Calculated properties

transition-state theory on ωB97M(2)//PBE0-D3(BJ) predicts that the gas-phase reaction SnMe3(nBu) → SnHMe3 + C4H8 (C4H8: 1-butene) (remark: not checked against measurements) has a log10 of the HPL rate constant k∞ in s⁻¹ at 200 °C of -22.3, a log10 of the HPL rate constant k∞ in s⁻¹ at 300 °C of -16.0 and a log10 of the HPL rate constant k∞ in s⁻¹ at 400 °C of -11.6.

transition-state theory on CCSD(T)//PBE0-D3(BJ) gives the gas-phase reaction HfEt4 → HfHEt3 + C2H4 (remark: not checked against measurements; the saddle lies below the separated products) a log10 of the HPL rate constant k∞ in s⁻¹ at 200 °C of -0.6, a log10 of the HPL rate constant k∞ in s⁻¹ at 300 °C of 1.7 and a log10 of the HPL rate constant k∞ in s⁻¹ at 400 °C of 3.3.

transition-state theory on r2SCAN-D4//PBE0-D3(BJ) predicts that the gas-phase reaction In(OiPr)3 → InH(OiPr)2 + Me2CO (remark: not checked against measurements) has a log10 of the HPL rate constant k∞ in s⁻¹ at 200 °C of 1.9, a log10 of the HPL rate constant k∞ in s⁻¹ at 300 °C of 4.1 and a log10 of the HPL rate constant k∞ in s⁻¹ at 400 °C of 5.7.

transition-state theory on CCSD(T)//PBE0-D3(BJ) gives the gas-phase reaction MoO2(NMe2)2 → MoO2H(NMe2) + MeN=CH2 (remark: not checked against measurements) a log10 of the HPL rate constant k∞ in s⁻¹ at 200 °C of -8.6, a log10 of the HPL rate constant k∞ in s⁻¹ at 300 °C of -4.8 and a log10 of the HPL rate constant k∞ in s⁻¹ at 400 °C of -2.1.

transition-state theory on CCSD(T)//PBE0-D3(BJ) gives the gas-phase reaction CrO2(NMe2)2 → CrO2H(NMe2) + MeN=CH2 (remark: not checked against measurements) a log10 of the HPL rate constant k∞ in s⁻¹ at 200 °C of -9.9, a log10 of the HPL rate constant k∞ in s⁻¹ at 300 °C of -5.8 and a log10 of the HPL rate constant k∞ in s⁻¹ at 400 °C of -3.0.

transition-state theory on ωB97M-V//PBE0-D3(BJ) gives the gas-phase reaction AlH2(iBu) → AlH + isobutane (remark: not checked against measurements) a log10 of the HPL rate constant k∞ in s⁻¹ at 200 °C of -20.1, a log10 of the HPL rate constant k∞ in s⁻¹ at 300 °C of -14.1 and a log10 of the HPL rate constant k∞ in s⁻¹ at 400 °C of -10.0.

transition-state theory on r2SCAN-D4//PBE0-D3(BJ) gives the gas-phase reaction NbO(NMe2)3 → Nb(O)H(NMe2)2 + MeN=CH2 (remark: not checked against measurements; the saddle lies below the separated products) a log10 of the HPL rate constant k∞ in s⁻¹ at 200 °C of -7.0, a log10 of the HPL rate constant k∞ in s⁻¹ at 300 °C of -3.4 and a log10 of the HPL rate constant k∞ in s⁻¹ at 400 °C of -0.9.

transition-state theory on PBE0-D3(BJ) gives the gas-phase reaction Zr(iPr)(OMe)3 → ZrH(OMe)3 + propene (remark: not checked against measurements) a log10 of the HPL rate constant k∞ in s⁻¹ at 200 °C of -2.5, a log10 of the HPL rate constant k∞ in s⁻¹ at 300 °C of 0.2 and a log10 of the HPL rate constant k∞ in s⁻¹ at 400 °C of 2.1.

transition-state theory on CCSD(T)//PBE0-D3(BJ) gives the gas-phase reaction ZnH(OEt) → Zn + EtOH (remark: not checked against measurements) a log10 of the HPL rate constant k∞ in s⁻¹ at 200 °C of -14.8, a log10 of the HPL rate constant k∞ in s⁻¹ at 300 °C of -9.8 and a log10 of the HPL rate constant k∞ in s⁻¹ at 400 °C of -6.3.

transition-state theory on ωB97M-V//PBE0-D3(BJ) predicts that the gas-phase reaction Te(NEt2)2 → Te(NHEt)(NEt2) + C2H4 (remark: not checked against measurements) has a log10 of the HPL rate constant k∞ in s⁻¹ at 200 °C of -16.6, a log10 of the HPL rate constant k∞ in s⁻¹ at 300 °C of -11.3 and a log10 of the HPL rate constant k∞ in s⁻¹ at 400 °C of -7.7.

transition-state theory on PBE0-D3(BJ) gives the gas-phase reaction BH2(NMe2) → BH + HNMe2 (remark: not checked against measurements; the saddle lies below the separated products) a log10 of the HPL rate constant k∞ in s⁻¹ at 200 °C of -40.5, a log10 of the HPL rate constant k∞ in s⁻¹ at 300 °C of -30.3 and a log10 of the HPL rate constant k∞ in s⁻¹ at 400 °C of -23.1.

transition-state theory on ωB97M-V//PBE0-D3(BJ) gives the gas-phase reaction ZnH(OSiMe3) → Zn + SiMe3(OH) (remark: not checked against measurements) a log10 of the HPL rate constant k∞ in s⁻¹ at 200 °C of -18.5, a log10 of the HPL rate constant k∞ in s⁻¹ at 300 °C of -12.9 and a log10 of the HPL rate constant k∞ in s⁻¹ at 400 °C of -9.0.